DFT results

(112̄0)-oriented Chevrel-phase Mo₆Se₈Sn surface, terminated by half a plane of Se, with half a plane of Se and Mo beneath by DFT (r2SCAN) → tensile surface stress averaged over directions 0.4 N/m
Br₄Li₂Mg (Cmmm, #65), substitutional Na impurity at the Mg site, in the growth environment that most promotes this defect by r²SCAN with HSE06 band edges (remark: further charges may be stable) → formation energy with Fermi level at valence band top (charge 0) 1.73 eV, formation energy with Fermi level at valence band top (charge -1) 3.06 eV
(0001)-oriented ordered Ga₀.₂₅Al₁.₇₅O₃ surface (R3̄, #148), GaAl₃-terminated, with 12 O beneath by DFT (r2SCAN) → empty surface states below conduction bottom 1.25 eV, tensile surface stress averaged over directions -3.8 N/m
ordered MgSe₀.₇₅S₀.₂₅ (Pmn2₁, #31), interstitial H by hybrid DFT (HSE06) → transition level above valence band (+1/-1) 2.15 eV, transition level below conduction band (+1/-1) 1.71 eV
(010)-oriented H₂O₃PRb surface (P2₁/c, #14), terminated by H (out of H₂O), with Rb (out of RbO), half a plane of P₂O₂, O (out of RbO), 2 H, O, HO (out of H₂O) and O beneath, from the bulk band edges by hybrid DFT (HSE06) → ionization energy 7.2 eV
(010)-oriented orthorhombic CaCsI₃ surface (Pnma, #62), terminated by half a plane of CsI, with I beneath by r²SCAN+rVV10 → filled surface states above valence top 0.42 eV, tensile surface stress averaged over directions 0.1 N/m
(101̄0)-oriented CaO₆PdTe surface (P3̄1c, #163), terminated by Pd (out of PdTe), with half a plane of O, half a plane of O, Te (out of PdTe) and Ca₂O₄ beneath, from the bulk band edges by hybrid DFT (HSE06) → ionization energy 7.0 eV
(100)-oriented O₄TiV₂ surface (Fd3̄m, #227), V₂O₄-terminated, with Ti beneath, from the bulk band edges by hybrid DFT (HSE06) → electron affinity 1.9 eV
(112̄0)-oriented MnTe₂Zr₆ surface (P6̄2m, #189), terminated by 2 Zr, with MnTe₂ beneath by DFT (r2SCAN) → work function 3.1 eV
NaInW2O8 (P2/c), (010) surface, ending in 4 O over NaIn by DFT (r2SCAN) → outer atoms move out from slab middle (O) 0.02 Å
SrZnAsₓSb₁₋ₓF (x = 0.233) (P4/nmm, #129), disordered solid solution by hybrid DFT (HSE06) → calculated gap bowing 0.10 eV
Gd₂O₁₄S₂Te₂Zn (P1̄, #2), neutral O vacancy defect, Wyckoff 2i, x = 0.13, y = 0.77, z = 0.93, oxygen-rich growth by DFT (r2SCAN) → unrelaxed formation energy 3.27 eV, change of net moment 0.0 μB
CuAu-ordered GaAs₀.₅P₀.₅, As vacancy defect by hybrid DFT (HSE06) → transition level above valence band (+3/+1) 0.02 eV, transition level below conduction band (+3/+1) 1.87 eV, transition level above valence band (+1/-1) 0.81 eV, transition level below conduction band (+1/-1) 1.08 eV
ZnGeAs2 (R3m), (0001) surface, ending in As over Ge by DFT (r2SCAN) → work function 5.3 eV
HgMg₂Te₃ (Cc, #9), Te self-interstitial, in the growth environment that most promotes this defect by r²SCAN+rVV10 with HSE06 band edges (remark: further charges may be stable) → formation energy with Fermi level in mid gap 1.61 eV
corundum-type Mg₄O₉Ta₂, O vacancy defect, 6f position, fractional coordinates 0.29, 0, 0.25, optimal growth conditions for forming this defect by r²SCAN with HSE06 band edges (remark: further charges may be stable) → formation energy with Fermi level in mid gap 0.61 eV
zinc-blende ZnSe (F-43m), Se on Zn's site by DD-RSH-CAM → zero phonon line (electron capture at charge +1) 2.10 eV, relaxation energy (electron capture at charge +1) 0.54 eV, mean phonon energy (electron capture at charge +1) 23 meV, classical barrier to nonradiative capture (electron capture at charge +1) 1.11 eV, emission peak if radiative (electron capture at charge +1) 1.55 eV, emission width at 300 K (electron capture at charge +1) 0.41 eV
(001)-oriented Hf₂Pt₃ surface (I4/mmm, #139), terminated by half a plane of Pt, with Hf beneath by DFT (r2SCAN) → outer atoms move out from slab middle (Pt) -0.17 Å
VₓTi₁₋ₓO₂ (x = 0.875) (Pmma, #51), disordered solid solution by r²SCAN+U (remark: The cell didn't keep the structure that is given, since the atoms of one kind of site moved 0.17 Å together, so its values are those of a distorted form) → mixing energy 3.8 meV/atom, interaction parameter 0.104 eV per shared site, net spin moment 0.29 μB/atom, density 4.60 g/cm³, volume above Vegard's law 0.1 %
InSSb (C2/m, #12) by r²SCAN+rVV10 → formation energy -0.4 eV/atom
Hf₂MgO₅ (Cmcm, #63), substitutional N impurity at the O site, 8f site, fractional coordinates 0, 0.31, 0.07 by r²SCAN with HSE06 band edges (remark: further charges may be stable) → unpaired electrons (charge +3) 0.00, unpaired electrons (charge +2) 1, unpaired electrons (charge 0) 1, unpaired electrons (charge -1) 0.00
Heusler Rh2MnSn (Fm-3m), (111) surface, ending in half a plane of Mn over Rh by DFT (r2SCAN) → outer atoms move out from slab middle (Mn) -0.17 Å
(001)-oriented GeIn₂Te surface (I4̄2d, #122), terminated by half a plane of In, with GeTe beneath by r²SCAN+rVV10 → calculated gap at face 0.24 eV
CuPSe₅Ti (P1̄, #2), Cu on the Ti site, 2i Wyckoff site with reduced coordinates (0.23, 0.5, 0.5) by r²SCAN+rVV10 with HSE06 band edges (remark: further charges may be stable) → emission width at 300 K (hole capture at charge -2) 0.21 eV